Within rev-vdW-DF2, a (001) slab of RuGeSi [P4/nmm] (film 10.7 angstroms in thickness) (remark: doubtful) is found to have a work function Φ of 4.83 eV. mercury polonide [Fm$\bar{3}$m] was studied in PET-MAD-S 1.6 (machine-learned potential), where its Voigt–Reuss–Hill shear modulus equals 16.68 GPa, its modulus of elasticity (Hill average) equals 44.43 GPa, its elastic stiffness coefficient c$_{11}$ equals 67.64 GPa, its elastic stiffness coefficient c$_{12}$ equals 32.08 GPa, its elastic stiffness coefficient c$_{44}$ equals 15.99 GPa and its Poisson's ratio (Hill) equals 0.331. A (001) slab of MnPt$_6$Ni$_5$ [P2/m] (film 19.4 angstroms in thickness) was studied in HISS, where its maximum local spin moment equals 4.302 μB. A neutral ruthenium-on-copper antisite (RuCu) (site 2 of 4) in RuNiCu$_4$Al$_6$ [P4mm] (vs. pure elements, 48 atoms/cell) was studied in PET-OMat-S (machine-learned potential), where its formation enthalpy equals -1.67 eV. Within r²SCAN+D3(BJ)-ATM, a (10$\bar{1}$0) slab of ScV$_2$B$_6$ [P6/mmm] (film 13.6 angstroms in thickness) is found to have a density of states within about 0.2 eV of the Fermi energy of 0.269 states/eV per atom. InGa$_2$BP$_4$ [Pm] was studied in GFN1-xTB (tight binding), where its bulk modulus B$_0$ equals 81 GPa. Within r2SCAN meta-GGA, Sb substituting for Te (site 3 of 7) in HgZn7SeTe7 [Pm] (1 in 14) (remark: doubtful) is found to have a total spin magnetic moment of the cell of 0.333 μB and a maximum local spin moment of 0.067 μB. Within HSEsol, a (100) slab of PtSnTe [Pca2$_1$] (film 6.5 angstroms in thickness) (remark: doubtful: it includes the strain energy of another functional's geometry) is found to have an E$_{surf}$ of 0.80 J/m^2. Within r²SCAN+rVV10, a (001) slab of Ru$_3$Rh$_2$CoAl$_6$ [Immm] (film 6.3 angstroms in thickness) is found to have an E$_{surf}$ of 2.65 J/m^2. Within HSE06 hybrid DFT, the (11-20) surface of Mg4Ag3Sn [R-3m] (11.8 Å film) is found to have a work function Φ of 3.95 eV. Within PET-OMat-S (machine-learned potential), CsCrSe2 [R3m] is found to have an atomic volume of 26.8 Å³ per atom. Within r²SCAN+SOC, a (110) slab of Ti$_5$WRu$_4$ [P4/mmm] (film 8.6 angstroms in thickness) is found to have a calculated band gap of 0.00 eV. Within r²SCAN+rVV10, a neutral hafnium vacancy (VHf) (next to 12 Fe, 3 Hf and 1 Ta) in Hf$_2$ZrTaFe$_8$ [P3m1] (36-atom supercell) is found to have a density of states within about 0.4 eV of the Fermi energy of 0.623 states/eV per atom, a spin polarization near the Fermi level of -6.76 %, a total spin magnetic moment of the cell of 43.9 μB and a maximum local spin moment of 2.550 μB. tungsten digermanide [P6$_2$22] was studied in PET-OMAD-S (machine-learned potential), where its Voigt–Reuss–Hill shear modulus equals 109.7 GPa, its modulus of elasticity (Hill average) equals 275.4 GPa, its elastic stiffness coefficient c$_{11}$ equals 327.4 GPa, its elastic stiffness coefficient c$_{12}$ equals 87.80 GPa, its elastic stiffness coefficient c$_{13}$ equals 131.4 GPa and its elastic stiffness coefficient c$_{33}$ equals 336.5 GPa. A neutral C vacancy in Hf3NbCN2 [Imm2] (35-atom cell, from the pure elements) was studied in r²SCAN-L (remark: doubtful: it includes the strain energy of another functional's geometry), where its formation enthalpy equals 1.36 eV. Within HSE06 hybrid DFT, TiW$_2$ [I4/mmm] is found to have a density of states within about 0.2 eV of the Fermi energy of 0.816 states/eV per atom and an average v$_F$ of 4.918 10⁵ m/s.